the reaction Si2Cl6* → SiCl2SiCl3* + Cl* on Si-terminated C54-TiSi2(111) precovered with 3.3 (Cp) per nm² (slab cell with a surface area of 1.82 nm²) was studied in rev-vdW-DF2 (remark: this method missed its lab check on clean surfaces' barriers; the barrier may be too high, as the path starts above the reactants' lowest state; the barrier may be too low, as DFT didn't follow the whole path), where its activation barrier from the adsorbed reactant equals 1.40 eV and its energy of the transition state relative to the gas-phase reactant equals 0.83 eV.

Within rev-vdW-DF2, the MoCl4* → MoCl3* + Cl* step on Si-terminated Mo3Si(110) at a CH3 precoverage of 7.4 nm⁻² (slab cell with a surface area of 1.35 nm²) (remark: this method missed its lab check on clean surfaces' barriers; the layer has a lower arrangement that the search missed; the layer rearranges into a higher form than its reference, and a lower one may exist) is found to have an activation barrier from the adsorbed reactant of 1.00 eV and an energy of the transition state relative to the gas-phase reactant of 0.66 eV.

the reaction Hf(cyclo[CCHCHCHCH])(Cp)* → Hf(Cp)* + cyclo[CCHCHCHCH]* on Si-terminated HfSi(210) (axes b < c < a) was studied in rev-vdW-DF2 (remark: this method missed its lab check), where its activation barrier from the adsorbed reactant equals 0.94 eV.

the reaction Ru(chd)(CO)3* → Ru(cyclo[CH2CHCHCHCHCH])(CO)3* + H* on Al/Ru-terminated RuAl(110) (chd: 1,3-cyclohexadiene) was studied in RPBE//rev-vdW-DF2 (remark: the barrier may be far too high, as the path may not begin at the reactant's lowest pose), where its activation barrier from the adsorbed reactant equals 1.73 eV and its energy of the transition state relative to the gas-phase reactant equals 0.39 eV.

Within RPBE//rev-vdW-DF2, Si2H6* → SiH3SiH2* + H* on the Si-terminated tetragonal WSi2(112) surface with 9.6 CO/nm² preadsorbed (slab cell with a surface area of 1.24 nm²) (remark: the surface itself rearranges; the layer rearranges into a lower form than its reference; an adsorbed state may be short-lived; the layer has a lower arrangement that the search missed; counts from the reactant's rearranged layer; the search may have missed a lower arrangement of the layer; may include a further rebuilding of the surface; the layer is metastable; the reactant is unbound in this method, so this means little; the top lies below the separated reactants or products) is found to have an activation barrier from the adsorbed reactant of 1.25 eV.

Rh(acac)(CO)2* → Rh(acac)(CO)* + CO* on Rh(211) with 7.9 O per nm² preadsorbed (1.78 nm² cell, acac: acetylacetonate) was studied in optB88-vdW//rev-vdW-DF2 (remark: the same calculation in rev-vdW-DF2 missed its lab check on clean surfaces' barriers; the surface itself rearranges), where its activation barrier from the adsorbed reactant equals 1.07 eV.

Within r2SCAN+rVV10//rev-vdW-DF2, the elementary step CCHCHCHC* → CHCHCHC* + C* over Ir(111) in the presence of 3.9 preadsorbed N* per nm² (slab cell with a surface area of 1.03 nm²) (remark: the same calculation in rev-vdW-DF2 missed its lab check on clean surfaces' barriers; the barrier may be too high, as the path starts above the reactants' lowest state; the saddle has no imaginary mode on a rigid slab; the layer rearranges into a higher form than its reference, and a lower one may exist) is found to have an activation barrier from the adsorbed reactant of 1.89 eV, a reverse activation barrier from the separately adsorbed products of 0.81 eV and an energy of the transition state less that on the clean surface, both relative to the gas of 1.21 eV.

Within RPBE//rev-vdW-DF2, the surface reaction SiBr2N(CH3)2* → N(CH3)2* + SiBr2* on tetragonal MoSi2(110) (Mo/Si termination) is found to have an activation barrier from the adsorbed reactant of 1.30 eV.

Within r2SCAN+rVV10//rev-vdW-DF2, the reaction CH2OH* → HCHO* + H* on Si-terminated ZrSi2(021) (axes c < a < b) (remark: the same calculation in rev-vdW-DF2 missed its lab check) is found to have an activation barrier from the adsorbed reactant of 0.84 eV.

Within RPBE//rev-vdW-DF2, the reaction Al(N(CH3)3)* → Al* + N(CH3)3* on Al/Cu-terminated θ-CuAl2(101) is found to have an activation barrier from the adsorbed reactant of 0.61 eV.

Within RPBE//rev-vdW-DF2, the dissociation of adsorbed AlH3(N(CH3)3) into adsorbed AlH3 and adsorbed N(CH3)3 on Ru(0001) with 11.8 F nm⁻² preadsorbed (slab cell with a surface area of 1.02 nm²) (remark: an adsorbed state may be short-lived; it may split as it lands; only an estimate, as no saddle converged) is found to have an activation barrier from the adsorbed reactant of 2.03 eV.

the reaction SiH3Cl* → SiH2Cl* + H* on Ni/Si-terminated NiSi(111) precovered with 1.9 Me-amd per nm² (1.54 nm² cell, Me-amd: N,N'-dimethylacetamidinate) was studied in RPBE//rev-vdW-DF2 (remark: an adsorbed state may be short-lived; the layer rearranges into a higher form than its reference, and a lower one may exist; the search may have missed a lower arrangement of the layer; the barrier may be too low, as DFT didn't follow the whole path; getting through the layer probably has a higher barrier), where its activation barrier from the adsorbed reactant equals 0.15 eV.

Within r2SCAN+rVV10//rev-vdW-DF2, the bond-breaking step that turns adsorbed CH2CCHC into adsorbed CH2CCC plus hydrogen adatom on Co/Si-terminated CoSi2(110) (remark: the same calculation in rev-vdW-DF2 missed its lab check) is found to have an activation barrier from the adsorbed reactant of 0.99 eV.

Within r2SCAN+rVV10//rev-vdW-DF2, Al(CH2CHCH2)I2(a) → Al(CH2CHCH2)I(a) + I(a) on the Al-terminated (10-11) face of Ni2Al3 (remark: the same calculation in rev-vdW-DF2 missed its lab check) is found to have an activation barrier from the adsorbed reactant of 0.44 eV and an energy of the transition state relative to the gas-phase reactant of -2.94 eV.

Within rev-vdW-DF2, the decomposition of surface-bound CH3C(O)CHC(CH2)O to surface-bound CH3C(O)CHCCH2 and O on Si-terminated PtSi(011) (b < a < c) bearing an Si precoverage of 15.8 per nm² (slab cell with a surface area of 1.58 nm²) (remark: this method missed its lab check on clean surfaces' barriers; the surface itself rearranges; the layer rearranges into a higher form than its reference, and a lower one may exist; the search may have missed a lower arrangement of the layer; the barrier may be too low, as DFT didn't follow the whole path) is found to have an activation barrier from the adsorbed reactant of 0.65 eV and a reverse activation barrier from the separately adsorbed products of 1.40 eV.

Within RPBE//rev-vdW-DF2, the dissociation step CO(a) → C(a) + O(a) on Mo(110) with a pre-existing adlayer of 6.2 Br atoms per nm² (slab cell with a surface area of 1.12 nm²) (remark: the barrier may be too high, as the path starts above the reactants' lowest state) is found to have an activation barrier from the adsorbed reactant of 1.42 eV, a reverse activation barrier from the separately adsorbed products of 2.51 eV and an energy of the transition state less that on the clean surface, both relative to the gas of 0.49 eV.

Within RPBE//rev-vdW-DF2, the reaction Al(CH3)* → Al* + CH3* on Al/Rh-terminated RhAl(110) precovered with 5.9 Al(CH3) per nm² (1.01 nm² cell) (remark: the barrier may be too high, as the path starts above the reactants' lowest state; the saddle has no imaginary mode on a rigid slab) is found to have an activation barrier from the adsorbed reactant of 2.06 eV and an energy of the transition state less that on the clean surface, both relative to the gas of 1.69 eV.

Within r2SCAN+rVV10//rev-vdW-DF2, the SiH3CH3* → SiH2CH3* + H* step on Si-terminated NiSi2(111) at a CO precoverage of 7.8 nm⁻² (slab cell with a surface area of 1.15 nm²) (remark: the same calculation in rev-vdW-DF2 missed its lab check on clean surfaces' barriers; an adsorbed state may be short-lived; the layer has a lower arrangement that the search missed; the surface itself rearranges; the layer is metastable) is found to have an activation barrier from the adsorbed reactant of 0.51 eV.

the reaction Ni(PF3)* → Ni* + PF3* on Ni-terminated δ-Ni2Si(100) (axes b < a < c) precovered with 1.9 PF3 per nm² (slab cell with a surface area of 1.05 nm²) was studied in optB88-vdW//rev-vdW-DF2 (remark: the same calculation in rev-vdW-DF2 missed its lab check on clean surfaces' barriers), where its activation barrier from the adsorbed reactant equals 0.91 eV and its reverse activation barrier from the separately adsorbed products equals 0.89 eV.

cyclo[C(O)CCHCH2CHCCH2CH2]* → CCHCH2CHCCH2CH2CO* on Pt(111) was studied in rev-vdW-DF2 (remark: this method missed its lab check), where its activation barrier from the adsorbed reactant equals 0.97 eV.

Within RPBE//rev-vdW-DF2, the reaction SiH3Cl* → SiH3* + Cl* on Si-terminated IrSi(011) (axes b < a < c) precovered with 8.9 Cl per nm² (slab cell with a surface area of 1.57 nm²) (remark: the layer rearranges into a higher form than its reference, and a lower one may exist; the reactant is unbound in this method, so this means little) is found to have an activation barrier from the adsorbed reactant of 2.74 eV.

the reaction HfH(NH2)CpCl* → HfHCpCl* + NH2* on Hf/N-terminated HfN(100) was studied in RPBE//rev-vdW-DF2, where its activation barrier from the adsorbed reactant equals 0.90 eV.

Within r2SCAN+rVV10//rev-vdW-DF2, the reaction Co(acac)2* → Co(CH3C(O)CHC(CH2)O)(acac)* + H* on Co/Si-terminated CoSi(100) precovered with 6.4 Cl per nm² (1.56 nm² cell, acac: acetylacetonate) (remark: the same calculation in rev-vdW-DF2 missed its lab check on clean surfaces' barriers; the energy of spin polarization is rev-vdW-DF2's; the slab's lower magnetic state isn't used; may be off by tenths of an eV, from the treatment of spin; may be bound too weakly, as this method favours another spin) is found to have an activation barrier from the adsorbed reactant of 1.33 eV.

Al(CH2CHCH2)I2(a) → AlI2(a) + CH2CHCH2(a) at the Al-terminated NiAl(100) surface was studied in optB88-vdW//rev-vdW-DF2 (remark: the same calculation in rev-vdW-DF2 missed its lab check), where its activation barrier from the adsorbed reactant equals 0.44 eV and its energy of the transition state relative to the gas-phase reactant equals -3.39 eV.